[SG4] ordered LaAgSi0.5Sn0.5 in #156, (11-20) facet, 4.6 Å thin film (remark: doubtful: it includes the strain energy of another functional's geometry): surface energy per unit area = 1.1 J/m^2
[optB88-vdW] cesium hexachlorocerate(IV) in #225, (111) facet, 6.1 Å thin film: surface energy per unit area = 0.2 J/m^2
[r²SCAN+D4] SrAu2ZnGa in #119, (100) facet, 6.4 Å thin film: surface energy per unit area = 1.0 J/m^2
[SevenNet-0 (machine-learned potential)] Sc4Pt2AgZn in R-3m, (11-20) surface, 7.0 Å film: surface energy per unit area = 1.0 J/m^2
[r2SCAN meta-GGA] Ti3WRu4 in R-3m, (11-20) surface, 6.5 Å film: surface energy per unit area = 2.5 J/m^2
[HISS] ZrNb3C3 in R3m, (11-20) surface, 7.9 Å film (remark: doubtful: it includes the strain energy of another functional's geometry): surface energy per unit area = 3.2 J/m^2
[r²SCAN+D4+SOC] CuGa2Te4 in I-42m, (101) surface, 10.3 Å film (remark: doubtful: it includes the strain energy of another functional's geometry): surface energy per unit area = 0.5 J/m^2
[r²SCAN+SOC] La4Bi2AsN2 in C2/m, (010) surface, 6.2 Å film (remark: doubtful: it includes the strain energy of another functional's geometry): surface energy per unit area = 0.8 J/m^2
[r²SCAN+D3(BJ)] Na2ScO6I in #148, (11-20) facet, 11.0 Å thin film: surface energy per unit area = 1.7 J/m^2
[MACE-MPA-0 (machine-learned potential)] Nb4W2Mo3 in #164, (11-20) facet, 4.5 Å thin film: surface energy per unit area = 2.5 J/m^2
[vdW-DF-cx] Pd7In in #139, (100) facet, 9.8 Å thin film (remark: doubtful: it includes the strain energy of another functional's geometry): surface energy per unit area = 1.9 J/m^2
[DFT (PBEsol)] LaBS3 in #11, (100) facet, 5.0 Å thin film: surface energy per unit area = 0.2 J/m^2